Calculated properties

1. clean (0001) surface of ruthenium, C atom (in C4H11OSi; bonded to 2 H, O and C) of reacted SiMe3(OEt) (split into C4H11OSi (on Ru) and CH3 (on Ru)), coverage 0.99 per nm²: r2SCAN on r2SCAN+rVV10 geometries (remark: other products may be lower) Bader charge of C (ground state) 0.57 e, Bader charge of C (with the core hole, counting its charge) -0.54 e, adsorbate's gain of Bader electrons with the core hole (which overstates the charge transfer) 0.56
2. amorphous SiO2 with 4.1 OH groups/nm², C atom (in a molecule with no bond to the surface; bonded to 2 O and C) of intact adsorbed tBuCOOH, coverage 0.69 per nm²: r2SCAN on r2SCAN+rVV10 geometries (remark: one small patch, and a learned potential made the glass; the surface is metastable, as it has a lower form; less sure, as electrons probably drifted into a level that the hole pulls down) Bader charge of C (with the core hole, counting its charge) 0.48 e, adsorbate's gain of Bader electrons with the core hole (which overstates the charge transfer) 0.10